Simulation summary

1. bilayer of SnSSe (Se-Sn-S from the bottom) on ZrS₂ in AbC AcB stacking, sites lettered from the bottom, anions in capitals, strained to a common lattice: rev-vdW-DF2 (remark: not checked against measurements; sensitive to the choice of valence shells) interlayer spacing d (between the facing atomic planes) 2.991 Å
2. RhSi in Pnma, No. 62, O atoms randomly occupying interstitial sites, 12.0 per 100 lattice sites: PBEsol (remark: a cell changed shape, which a film might not allow) calculated density 7.59 g/cm^3, volume dilatation referred to a perfect lattice of as many sites (uncertain by no less than 0.5 percentage points) 9.2 %
3. reaction Mo((CH3)3CN)2Cl* + Al(CH3)3Cl* → Mo((CH3)3CN)2(CH3)Cl* + Al(CH3)2Cl* on Mo(110): r²SCAN+rVV10//rev-vdW-DF2 (remark: this method puts whole depositions too far uphill; a pose with a barely broken bond is lower; a ligand is bound by another atom than usual) reaction energy at infinite separation of the adsorbed species -1.24 eV
4. glassy InGaZnO₄, reaction Ga-O + HCl → Ga-Cl + H-O of one molecule with one Ga-O bond, at one 1.91 Å bond picked for a low transition state and for a low product, with the attacked Ga bonded to 5 O, and the leaving O to 3 Ga at angles of 125° and 131° to the bond: PBE0-D3(BJ) on r²SCAN+rVV10 geometries (remark: a learned potential made the glass; the molecule falls apart with no barrier) calculated Γ-point electronic gap of the cell in the reaction's final state 3.38 eV
5. exit-channel complex of the protolysis WH(O)F₃(g) + H₂(g) → WH₂(O)F₂(g) + HF(g), singlet: PBE0-D3(BJ)//ωB97X-D3(BJ) (remark: not checked against measurements) enthalpy at 298 K with respect to the infinitely separated reactants 78.8 kJ/mol
6. amorphous phase of In-Ga-Zn-O with 1:3:2 cation stoichiometry, Ga atom (neighbours O at 1.89, 1.95, 2.01 and 2.14 Å; H at 1.58 Å; nearest metal Ga at 2.81 Å; 1.58 Å from the defect) at an O vacancy with one H 3.6 Å away (charge -1; as H on metal; the missing O was bonded to 1 Ga and 3 Zn; the metals nearest to the vacant site are Zn at 1.2 Å, Ga at 1.6 Å, Zn at 2.4 Å, Ga at 3.0 Å and Ga at 3.5 Å): LAK ΔSCF on r²SCAN geometries (remark: not checked against measurements; a learned potential made the glass; metals trap two of the electrons, and in HSE06 such forms are almost never as stable as charge +1; without the cell's charged background, about 0.2 eV higher per unit of positive charge) Ga 2p BE shift vs. mean Ga BE of the defect-free film -0.05 eV
7. α-Ga2O3 (R-3c) with Mo on 3.12% of the Ga sites (1.3×10²¹ cm⁻³), periodic array of neutral dopants, at the undoped r2SCAN lattice, no spin-orbit coupling: TASK on r²SCAN geometries (remark: not checked against measurements) total spin moment per impurity 3 μB, local spin moment m_Mo 2.61 μB, spin moment on the atoms adjacent to Mo 0.00 μB
8. reaction Rh(EtCp)(cod)* → Rh(cod)* + (EtCp)* on Rh(211) precovered with 1.1 (EtCp) per nm², 1.78 nm² cell, cod: 1,5-cyclooctadiene: r²SCAN+rVV10//rev-vdW-DF2 (remark: the same calculation in rev-vdW-DF2 missed its lab check on clean surfaces' barriers; an adsorbate's ring lies on the surface, and has nearly left its metal; the slab's lower magnetic state isn't used) transition-state energy relative to the adsorbed reactant 0.08 eV